Simulation summary

triclinic SrCuCr2O8 [P-1, #2]
functional: r2SCAN meta-GGA
effective density of valence states at 300 K: 2.3e+20 per cm³
distance to the next valence band of its spin: 0.82 eV
distance to the valence top of the other spin: 0.37 eV

rhombohedral Sc6SbO12 [R-3, #148]
functional: r2SCAN meta-GGA
mean Bader charge (Sc): 2.12 e
mean Bader charge (Sb): 3.09 e
mean Bader charge (O): -1.32 e

Sr2CuO3 [Immm]
functional: r2SCAN meta-GGA
electron density of states mass: 5.8 m_e
effective density of conduction states at 300 K: 3.5e+20 per cm³
distance to the next conduction band of its spin: 1.27 eV
hole mass: 0.78 m_e
hole density of states mass: 4.6 m_e
effective density of valence states at 300 K: 2.5e+20 per cm³

monoclinic NaCrCl4 [C2/c, #15]
functional: r²SCAN+U+rVV10
site moments (Cr): 2.71 μB